Pt on Zr's site in monoclinic ZrO2 in P21/c (charge -2, atom: Zr with 7 O at 1.96 to 2.30 Å, 4.1 Å from the defect) was studied in r2SCAN ΔSCF (remark: such values missed their lab check, which had only other elements), where its Zr 3d core-level shift (CLS) referenced to the ideal bulk crystal equals -0.67 eV, its initial-state contribution to the Zr 3d core-level shift relative to the perfect crystal equals -0.64 eV and its final-state relaxation contribution to the Zr 3d BE shift from the perfect-lattice value equals -0.03 eV.

The H-vacancy pair (H_i–v_O) in ordered Hf0.5Zr0.5O2 in Pc, #7 (polar orthorhombic phase, Hf and Zr in alternate (001) planes, charge -3, on the O site with 2 Zr at 2.04 to 2.16 Å and 1 Hf at 2.13 Å, atom: Zr with 1 H at 2.13 Å and 6 O at 2.14 to 2.85 Å, 2.0 Å from the defect) was studied in PBEsol ΔSCF on r2SCAN geometries (remark: such values missed their lab check, which had only other elements; less sure, as charge may have moved towards the hole), where its Zr 3d core-level shift (CLS) referenced to the ideal bulk crystal equals -2.71 eV.